Calculated properties

As measured, undoped WO3 (P21/c) has a band gap of 2.7 eV (indirect).
Task: estimate the DFT (r2SCAN) result for Co_{W} in alpha-WO3 (P4/ncc) (on 1 of 8 sublattice sites).
Answer: calculated widest gap near the Fermi level 0.415 eV and calculated gap between filled and empty levels 0.415 eV

Q: What does hybrid DFT (HSE06) give for the (11-20) RbKAg2Te2 surface (P-3m1) (7.1 Å thick layer)?
A: The calculated smallest direct gap is 2.254 eV.

Task: estimate the DFT (PBEsol) result for Br_{Te} in MgGa2Te4 (I-4) (on 1 of 20 sublattice sites).
Answer: calculated widest gap near the Fermi level 1.092 eV and calculated gap between filled and empty levels 0.000 eV

Q: What does hybrid DFT (HSE06) give for Mn substituting for Rh in KRhTe2 (R3m) (1 in 7)?
A: The calculated widest gap near the Fermi level is 0.777 eV, the calculated gap between filled and empty levels is 0.131 eV, the net spin moment of the cell is 4 μB and the largest spin moment on one atom is 4.272 μB.

Q: What does DFT (LDA) give for neutral V_{Zn} (site 2 of 3) in MgZn3S2Te2 (Pm) (pure-element reservoirs, 32-atom supercell)?
A: The formation energy is 2.4 eV.

Task: estimate the r2SCAN+D3(BJ) result for I_{Se} (site 5 of 5) in Zr2Pt3S5Se5 (P3m1) (on 1 of 15 sublattice sites).
Answer: lattice constant a 3.669 Å, lattice constant c 28.20 Å, mean distance from the doped site to its 3 nearest neighbours 2.977 Å and change in volume per atom 1.076 %

Task: estimate the PBEsol+SOC result for PtNi3 (C2/m).
Answer: density of states within about 0.2 eV of the Fermi level 1.560 states/eV per atom, largest spin moment on one atom 0.684 μB and largest orbital moment on one atom, in size 0.100 μB

Task: estimate the hybrid DFT (HSE06) result for YPtP (P-6m2).
Answer: calculated band gap 0.0 eV